{"formula": "YCuMo2O8", "sg": "P-1, triclinic", "xc": "GW (G₀W₀@r2SCAN)", "remark": "doubtful: the cell's symmetry or starting geometry may have kept it from a lower structure", "computed E_gap [eV]": 1.6}
{"formula": "RhPt5Pd4", "sg": "P4/mmm", "xc": "GGA-PBEsol", "lowest optical phonon frequency at Γ (imaginary shown as negative) [cm-1]": 36.72}
{"formula": "Sr2RhPt3Si4", "sg": "P-4m2", "case": "Eu substituting for Sr, 1 in 8", "xc": "GGA-PBEsol", "energy of substitution [eV]": -0.6}
{"formula": "AlIn2Ga5As7Sb", "sg": "Pm, monoclinic", "xc": "vdW-DF", "remark": "doubtful: it includes the strain energy of another functional's geometry", "alloy formation enthalpy from the Pm parent compounds In3Ga5As7Sb and Al3Ga5As7Sb [meV per atom]": 8.369}
{"formula": "Ta2Mo2C3", "sg": "C2/m, monoclinic", "xc": "mBEEF", "remark": "doubtful: it includes the strain energy of another functional's geometry", "formation energy per atom [eV atom⁻¹]": -0.3}
{"formula": "V2AlC MAX phase", "case": "vanadium-site bismuth, site fraction 1/16", "xc": "r²SCAN", "energy of substitution [eV]": 6.7}
{"formula": "Nb2Ir2In", "sg": "P4/mbm, tetragonal", "case": "indium-site germanium, site fraction 1/6", "xc": "r²SCAN", "DOS within ~0.4 eV of E_F [states/eV per atom]": 0.487}
{"formula": "Ti2WCu", "sg": "P4/mmm", "xc": "GGA-PBEsol", "remark": "without LO-TO splitting", "highest Γ-point phonon frequency [cm-1]": 299}
{"formula": "SrCo3Rh2P2", "sg": "Cm, monoclinic", "xc": "PET-OMat-S (machine-learned potential)", "volume [Å3/atom]": 15}
{"formula": "Sr2PdAl", "sg": "R3m", "xc": "r²SCAN", "DOS within ~0.4 eV of E_F [states/eV per atom]": 0.840}
{"formula": "NiPd2Si4", "sg": "C2/m, monoclinic", "xc": "GGA-PBEsol", "DOS within ~0.4 eV of E_F [states/eV per atom]": 0.314, "alloy formation enthalpy from the C2/m parent compounds Pd3Si4 and Ni3Si4 [meV per atom]": 3.421}
{"formula": "In6WO12", "sg": "R-3, rhombohedral", "case": "oxygen-site nitrogen (4-fold site), 8.33% N doping", "xc": "r²SCAN", "unit cell dimension a [Å]": 9.534, "unit-cell parameter c [Å]": 9.078, "average nearest-neighbor distance at the 4-coordinate dopant site [Å]": 2.255, "volume change per atom [%]": 1.386}
{"formula": "Mg3Au", "sg": "P31m, trigonal", "case": "gold-site nickel, site fraction 1/18", "xc": "r²SCAN", "DOS within ~0.4 eV of E_F [states/eV per atom]": 0.280}
{"formula": "Sc6Te2Se(010) surface", "sg": "C2/m, monoclinic", "case": "3.8 Å thick film", "xc": "HSE", "remark": "doubtful", "CBM depth below vacuum [eV]": 2.9}
{"formula": "Ba4BiI5", "sg": "Immm", "case": "neutral I vacancy (4-fold site), 30-atom cell, from the pure elements", "xc": "GGA-PBEsol", "formation energy [eV]": 3.6}
{"formula": "NaAlF4(110) surface", "sg": "Cmcm, orthorhombic", "case": "7.1 Å thick film", "xc": "GGA-PBEsol", "IP [eV]": 8.2}